crystal	symmetry	system	functional	result
Ba6Ni5O15	R32	(11-20) surface, ending in 3 Ba over 3 O, from the bulk band edges	hybrid DFT (HSE06)	ionization energy 4.3 eV
Zr2Co	I4/mcm	(211) surface, ending in Co over Zr	DFT (r2SCAN)	surface energy 1.9 J/m2